Calculations on a two-dimensional (2D) nanosheet of TiAsCl (P3m1, trigonal) (2L) with HSEsol yield a computed energy band gap of 0.84 eV. Calculations on alpha-Ga2O3(0001) surface (R-3c, rhombohedral) (film 6.7 angstroms in thickness) with PBE0@PBE yield a computed energy band gap of 5.63 eV. In experiments on bulk Ga2O3 (α, corundum, R-3c), the band gap is 5.1 eV. Calculations on K2MgH2F2(001) surface (I4/mmm, tetragonal) (film 6.6 angstroms in thickness) with PBEsol yield a computed energy band gap of 3.45 eV. Calculations on a (010) film of RuTe2 (about 13 Å thick, with S for the outermost Te) with rev-vdW-DF2 yield a computed energy band gap of 0.16 eV. Calculations on zinc-blende GaSb (F-43m, cubic) with LDA (remark: doubtful: the gap is so narrow that the bands may be crossed or inverted) yield a computed energy band gap of 0.11 eV. Experimentally, GaSb (F-43m) has a band gap of 0.72 eV (sphalerite). With r2SCAN+D3(BJ), we obtain for a sheet of MoSeTe (Pmn21) (4 layers) (remark: doubtful: the gap is so narrow that the bands may be crossed or inverted) a computed energy band gap of 0.06 eV. Calculations on a two-dimensional (2D) nanosheet of SiAs with WC yield a computed energy band gap of 1.82 eV. With revTPSS, we obtain for Hf2Pt5NiSi8 (Pm, monoclinic) a computed energy band gap of 0.00 eV.